Simulation summary

tetradymite-type Bi2Te2Se in R-3m, rhombohedral | HSE06 + spin-orbit coupling | thermopower S (undoped, a direction, 300 K) -100 μV K⁻¹ | thermopower S (undoped, a direction, 600 K) -64 μV K⁻¹ | thermopower S (undoped, a direction, 900 K) -52 μV K⁻¹ | undoped c-axis Seebeck coefficient at 300 K 397 μV K⁻¹ | undoped c-axis Seebeck coefficient at 600 K 310 μV K⁻¹ | undoped c-axis Seebeck coefficient at 900 K 273 μV K⁻¹
AgNi2VS4 in P-42m, tetragonal, at a temperature of 300 K | r²SCAN | third-order force as a percentage of the second-order force for classical thermal displacements 21 | percentage of the inverse lifetime of heat-carrying phonons due to four-phonon collisions 24 | Wigner coherence term as a percentage of total κ_L 5
Gd2OSe2 in Pnma, at 300 K | r²SCAN | grain-interior phonon thermal conductivity parallel to a at 100 nm grain size 0.82 W/m-K | intragranular κ_lat along the b axis (grain size 100 nm) 3.7 W/m-K | c-axis lattice thermal conductivity of a single 100 nm grain 1.7 W/m-K
strontium nickelate in P6_3mc, hexagonal, O 1s level, reference: IrO2, in space group 136 | r²SCAN | core-level-to-VBM binding energy difference 528.02 eV | core-electron binding energy shift (ΔCEBE) -1.98 eV | initial-state CLS -2.61 eV | core-hole screening contribution to the binding energy shift 0.63 eV